Simulation summary

Compound; Space group; Theory; Result
Na3TeO3F3; R3; GGA-PBEsol; "shear modulus (Hill average) 24.43 GPa; Young's modulus (Hill average) 61.93 GPa; elastic constant C11 88.76 GPa; elastic constant C12 35.98 GPa; elastic constant C13 25.12 GPa"
MgAgZn; Imma; MACE-MPA-0 (machine-learned potential); "shear modulus (Hill average) 31.57 GPa; Young's modulus (Hill average) 81.96 GPa; Poisson's ratio (Hill average) 0.298; longitudinal speed of sound in a polycrystal 4.255 km/s; transverse speed of sound in a polycrystal 2.283 km/s; elastic Debye temperature 289.3 K"
Ca2MgS3; Immm; MACE-MPA-0 (machine-learned potential); "shear modulus (Hill average) 40.04 GPa; Young's modulus (Hill average) 98.27 GPa; Poisson's ratio (Hill average) 0.227; longitudinal speed of sound in a polycrystal 6.634 km/s; transverse speed of sound in a polycrystal 3.942 km/s; elastic Debye temperature 467.0 K"
Hf3ScN; Cmcm; PET-OMAD-S (machine-learned potential); "shear modulus (Hill average) 58.90 GPa; Young's modulus (Hill average) 149.0 GPa; highest zone-centre vibration of the computed cell 558.6 cm⁻¹; Poisson's ratio (Hill average) 0.265; longitudinal speed of sound in a polycrystal 4.083 km/s; transverse speed of sound in a polycrystal 2.309 km/s"